Calculated properties

Formula & Case & Method & Remark & log10(equilibrium coverage) of the molecularly adsorbed species at 250 °C, as a fraction of sites and with reactions neglected \\
\hline
amorphous SiO₂ surface with an OH density of 4.1 nm⁻² & RuO4 adsorbed on a full inhibitor layer of trimethoxy(propyl)silane (bound by Si(nPr)(OMe)3 + H* → SiC5H13O2* + CH4O; 2.8 per nm²), 1.45 nm² surface unit cell, gas-phase pressure of 10 Pa & transition-state theory on r2SCAN+rVV10 & not checked against measurements; one patch of a glass that a learned potential made; the slab has a lower form; with estimated vibrations & -8.6 \\
amorphous Si₃N₄ with 4.3 NH₂ and 4.3 NH per 100 Å² of surface & (cyclopentadienyl)tris(dimethylamido)hafnium adsorbed on a full inhibitor layer of 2,2,6,6-tetramethyl-3,5-heptanedione (enol) (bound by Hthd + NH2* → C11H19O2* + NH3; 1.7 per nm²), less one molecule per cell,, 1.16 nm² surface unit cell, gas-phase pressure of 10 Pa & transition-state theory on r2SCAN+rVV10 & not checked against measurements; one patch of a glass that a learned potential made; the reference layer relaxed to a lower form; the slab has a lower form; with estimated vibrations & -7.1 \\